DFT results

compound; space group; case; method; remark; result
B2 rubidium hydride; -; -; DFT-PBEsol; without LO-TO splitting; highest optical phonon frequency at Γ 394 cm-1
CsAuCdSe2; Cmme; (001) biaxial strain, ε∥ = +1.5%, ε⊥ = 0; DFT-PBEsol; without LO-TO splitting; highest optical phonon frequency at Γ 232 cm-1
La2Ni3Ge; P-6m2; -; DFT-PBEsol; -; "elastic tensor component C33 116.6 GPa; elastic tensor component C44 30.80 GPa; directionally averaged bare plasma frequency 2.983 eV; basal-plane Drude plasma energy ħω_p 3.236 eV; ωp ∥ c 2.396 eV; direction-averaged resistivity scaling figure of merit (ρ0λ) 18.83 10⁻¹⁶ Ω m²"
CrGeS2; R-3m; on the lattice of CrSnS2; DFT-PBEsol; -; magnetic moment per atom 0.70 μ_B/atom
SrBaCu2As2; P-3m1; -; PBEsol+SOC; -; calculated band-gap energy 0.00 eV
Al3B2P3Sb2; R3m; -; DFT (r2SCAN); -; "density ρ 3.676 g/cm^3; mean nearest-neighbor separation 2.248 Å; unit-cell parameter a 3.797 Å; cell length c 47.65 Å"
K2SrIn; P4/mmm; -; r2SCAN+SOC; -; density of states N(E) averaged over approximately EF ± 0.2 eV 1.086 states/eV per atom
CuSiSO2; Pmc21; 1 GPa; r2SCAN+rVV10; -; "density of states N(E) averaged over approximately EF ± 0.2 eV 0.297 states/eV per atom; spin polarisation in the vicinity of the Fermi level -72.86 %"
Ti2NbCu; Fm-3m; in the unit cell of Ti2NbPd; HISS+SOC; -; calculated band-gap energy 0.00 eV
Ba2SrMg2P4; C2/m; -; DFT-PBEsol; -; lowest optical-branch frequency at the BZ center (negative for an imaginary mode) 71.70 cm-1
In4GaPAs4; Imm2; uniaxial strain ε = -2.4% along [010]; DFT (r2SCAN); -; lowest optical-branch frequency at the BZ center (negative for an imaginary mode) 44.60 cm-1
Ba2RuZnO6; Fm-3m; uniaxial strain ε = +2% along [111]; hybrid DFT (HSE06); "not the ground state; doubtful: the run may have ended in a false, metastable or unconverged electronic or spin state"; calculated band-gap energy 0.00 eV
CsAuF6; R-3; -2% biaxial strain in the (10-10) plane; DFT (r2SCAN); -; "lowest optical-branch frequency at the BZ center (negative for an imaginary mode) 63.94 cm-1; mean electronic dielectric constant ε∞ 2.486; static refractive index n(0) averaged over directions 1.577"
Sr3OS2; P-3m1; -; DFT (LDA); -; K0 67 GPa
Sc2AlN3; I4/mmm; ε_biax = -1% in the (001) plane; PBE0; -; calculated band-gap energy 2.03 eV
ordered MgSe0.25Te0.75; I-42m; (001) biaxial strain, ε∥ = +1.6%, ε⊥ = 0; GW (G0W0@PBE); -; calculated direct band gap 3.381 eV
Ge6SiO8; F-43m; in the unit cell of Sn6SiO8; sX-LDA; -; calculated band-gap energy 3.40 eV
Na2PbGeSe4; Cm; -; SevenNet-l3i5 (machine-learned potential); -; formation energy per atom -0.70 eV/atom
HfGeSe; P4/nmm; -; DFT-PBEsol; -; "G_VRH 80.57 GPa; VRH-averaged elastic modulus E 198.6 GPa; elastic tensor component C11 210.6 GPa; elastic tensor component C12 82.75 GPa; elastic tensor component C13 78.35 GPa; elastic tensor component C33 213.5 GPa"
Ag2PbBr4; C2/m; -; LAK; doubtful: it includes the strain energy of another functional's geometry; formation energy per atom -0.94 eV/atom
PbSnSSe; P2/m; -; DFT (r2SCAN); -; formation energy per atom -0.53 eV/atom
Sr2AuP; Fm-3m; -; DFT (LDA); -; K0 57 GPa
ilmenite-type ZnTiO3; R-3; +2.25% uniaxial strain along [0001], other dimensions held; DFT-PBEsol; -; "strain energy Es 4.077 meV/atom; uniaxial stress (tension positive) 5.599 GPa"
Cu3AgIn; Cm; 20 GPa; DFT (r2SCAN); -; "unit-cell parameter a 7.602 Å; cell length b 3.988 Å; cell length c 5.273 Å; density ρ 10.64 g/cm^3; mean nearest-neighbor separation 2.482 Å; shortest bond length from Cu to its first coordination sphere 2.428 Å"